| crystal | space group | system | functional | remark | result |
|---|---|---|---|---|---|
| KCdZn2(BO3)2F | P-31c | (10-10) surface, ending in Zn2F (out of Zn2B2O2F) over 2 O, B2O2 (out of Zn2B2O2F) and 2 O, from the bulk band edges | r²SCAN | - | EA 3.00 eV |
| VAl1.5Pt1.5 | I4/mmm | configurationally random alloy | r²SCAN | - | average magnitude of the local V spin moment (atomic spheres) 1.82 μB |
| YOF | Pnma | (101) surface, terminated by F (out of YF), with Y (out of YF) and O beneath, from the bulk band edges | r²SCAN | - | VBM depth below vacuum 6.01 eV |
| ZrSiO4 | I41/amd | neutral O vacancy, O-rich | r²SCAN | - | defect formation enthalpy ΔH_f 6.08 eV |
| tetragonal SrHfO3 | I4/mcm | Ni on Hf's site | HSE06 | The perfect crystal gains by a distortion that a defect or a carrier set off in another calculation, so it is probably unstable at 0 K, and these numbers are for the undistorted form | (2+/0) thermodynamic transition level above the valence band edge 0.92 eV; (2+/0) thermodynamic transition level below the conduction band edge 4.80 eV; (0/-) thermodynamic transition level above the valence band edge 1.26 eV; (0/-) thermodynamic transition level below the conduction band edge 4.46 eV; (-/2-) thermodynamic transition level above the valence band edge 1.54 eV; (-/2-) thermodynamic transition level below the conduction band edge 4.18 eV |
| UHSeBr | R3m | - | r²SCAN+rVV10 | - | exfoliation energy per unit area 18.6 meV Å⁻²; per-atom exfoliation energy 60 meV atom⁻¹; exfoliation energy relative to a lower-energy bulk stacking 18.9 meV Å⁻²; electrostatic potential step across the monolayer 1.11 eV; net magnetic moment of the monolayer 2 μB per formula unit |
| CuC2N3 | Cmcm | Zn incorporated on the Cu sublattice (Zn_Cu) | HSE06 | - | (+/0) thermodynamic transition level above the valence band edge 2.66 eV; (+/0) thermodynamic transition level below the conduction band edge 0.74 eV; (0/-) thermodynamic transition level above the valence band edge 3.01 eV; (0/-) thermodynamic transition level below the conduction band edge 0.40 eV |
| GaAl4Sb5 | Imm2 | Sb antisite on the Al site (Sb_Al), site 4d at 0 0.4 0.0 | r²SCAN+rVV10 with HSE06 band edges | - | (-/2-) thermodynamic transition level above the valence band edge 1.59 eV; (-/2-) thermodynamic transition level below the conduction band edge 0.01 eV |
| MgZrN2 | R-3m | - | r²SCAN with HSE06 band edges | - | p-type limit of E_F − E_V 1.40 eV; n-type doping limit below the CBM -0.15 eV |
| BN | F-43m | diffusion of B-site Y via B vacancies, zinc-blende, q=-3 | HSE06 | - | migration energy (E_m) for three-dimensional transport 4.87 eV |
| Ca2Ti3O8 | C2/m | - | r²SCAN | - | theoretical E_gap 3.24 eV |
| chalcostibite CuSbS2 | - | Cu_Sb + Sb_Cu antisite pair, charge: 0 | r²SCAN+rVV10 | - | energy required to interchange two atoms on nearby lattice sites 1.95 eV |
| B4 MgSe | - | Sc incorporated on the Mg sublattice (Sc_Mg), in the growth that favours it most | r²SCAN+rVV10 with HSE06 band edges | further charges may be stable | E_form at the VBM (q = +1) -1.71 eV |
| BiPS4 | Ibca | (101) surface, ending in BiS4 over S | r²SCAN+rVV10 | - | Δz of surface Bi (positive away from the slab center) -0.50 Å |
| La(CN2)Cl | P2_1/m | Si incorporated on the N sublattice (Si_N), site 2e at 0.57 0.25 0.84 | HSE06 | - | (0/-) thermodynamic transition level above the valence band edge 2.65 eV; (0/-) thermodynamic transition level below the conduction band edge 2.01 eV |
| α-SnO | P4/nmm | In on Sn's site next to a vacancy of O | HSE06 | - | (+/-) thermodynamic transition level above the valence band edge 0.53 eV; (+/-) thermodynamic transition level below the conduction band edge 0.09 eV |